Calculated properties

DFT-HSE06 predicts that Ca on Al's site next to Ge on Al's site in wurtzite AlN in P63mc (charge -1, spin 1/2, about C1 symmetry, nucleus: N with 3 Al at 1.87 to 1.89 Å and 1 Ge at 2.01 Å, 2.01 Å from the atom with the most spin) (remark: this charge is never the stable one) has an a_iso(¹⁴N) of 66.3 MHz, an axial part b of the ¹⁴N hyperfine interaction (A∥ = a_iso + 2b) of 5.11 MHz, a C_Q(¹⁴N) of 1.46 MHz, an asymmetry of the EFG tensor of 0.31, an integrated spin magnetization in the atom's Voronoi volume of 0.122 electrons and a N_s↑ − N_s↓ in the atom's PAW sphere of 0.022 electrons. DD-PBE0 on HSE06 geometries predicts that the Be-In pair (Be(Ga)–In(Ga)) in hexagonal gallium nitride (charge 0, spin 1/2, about C1 symmetry, nucleus: N with 3 Ga at 1.94 Å, with the most spin) has an a_iso(¹⁴N) of 27.7 MHz, an axial part b of the ¹⁴N hyperfine interaction (A∥ = a_iso + 2b) of 35.5 MHz, a C_Q(¹⁴N) of 4.28 MHz and an integrated spin magnetization in the atom's Voronoi volume of 0.766 electrons. r2SCAN on HSE06 geometries gives the vacancy-H pair (V(B)–Hᵢ) in zinc blende boron nitride (charge +1, spin 3/2, about C3v symmetry, nucleus: N with 4 B at 1.56 to 1.57 Å, 2.41 Å from the atom with the most spin, mean of 6 alike) (remark: a state with opposed spins is lower; not HSE06's ground state; in a test radical the isotropic part was over 25% off the all-electron value) an a_iso(¹⁴N) of 2.75 MHz and an axial part b of the ¹⁴N hyperfine interaction (A∥ = a_iso + 2b) of 1.12 MHz.